Simulation summary

Within DFT-LDA, Zn3S2Te (I-4m2) (ε_[001] = -1.5%, uniaxial) is found to have an average volume per atom of 21.6 Å^3/atom. Ga4P3N (Pm-3m) was studied in r2SCAN meta-GGA, where its average volume per atom equals 15.1 Å^3/atom. Within WC, Be2PbS3 (P-3m1) is found to have a DOS within ~0.2 eV of EF of 0.119 states/eV per atom. NbCoMo4 (Cmm2) (under biaxial strain of +2.4% in the (001) plane, other dimensions fixed) was studied in r2SCAN meta-GGA (remark: without LO-TO splitting), where its top zone-centre optical mode equals 249 cm^-1.